* a-SiO2 slab with 4.1 surface OH per nm², MoOF4 adsorbed on a full inhibitor layer of acetic acid (bound by AcOH + OH* → C2H3O2* + H2O; 3.4 per nm²), 10 Pa gas pressure, 1.45 nm² cell: transition-state theory on rev-vdW-DF2//r²SCAN+rVV10 (remark: not checked against measurements; one patch of a glass that a learned potential made; the slab has a lower form; with estimated vibrations) log10 of the equilibrium fractional coverage by the intact molecule, ignoring reactions (400 °C) -7.3
* bare W(110), methoxo(methyl)bis(methylcyclopentadienyl)hafnium adsorbed on a full inhibitor layer of pyridine (bound by pyridine → C5H4N* + ½ H2; 4.7 per nm²), 1.48 nm² cell, gas at 10 Pa: transition-state theory on optB88-vdW//r²SCAN+rVV10 (remark: not checked against measurements; with estimated vibrations) log10 of the equilibrium fractional coverage by the intact molecule, ignoring reactions (250 °C) -7.3
* (0001) surface of β-Si3N4 with 6.0 OH and 6.0 NH groups per square nanometre, H2O adsorbed on a full inhibitor layer of (dimethylamino)trimethylsilane (bound by SiMe3(NMe2) + H* → SiC3H9* + C2H7N; 2.0 per nm²), 10 Pa gas pressure, 1.50 nm² cell: transition-state theory on HSE06-D3(BJ)//r²SCAN+rVV10 (remark: r2SCAN+rVV10 missed its lab check on layers' densities and losses; the slab has a lower form) log10 of the equilibrium fractional coverage by the intact molecule, ignoring reactions (250 °C) -9.0
* bare amorphous Al2O3 substrate, bis(ethylcyclopentadienyl)ruthenium adsorbed, 10 Pa gas pressure, 1.11 nm² cell: transition-state theory on HSE06-D3(BJ)//r²SCAN+rVV10 (remark: not checked against measurements; includes a rearrangement of the surface; one patch of a glass that a learned potential made) log10 of the equilibrium fractional coverage by the intact molecule, ignoring reactions (250 °C) 0.0
* clean Ru(0001) surface, bis(dimethylamino)dimethylsilane adsorbed, 10 Pa gas pressure, 1.01 nm² cell: transition-state theory on r²SCAN+rVV10 log10 of the equilibrium fractional coverage by the intact molecule, ignoring reactions (250 °C) 0.0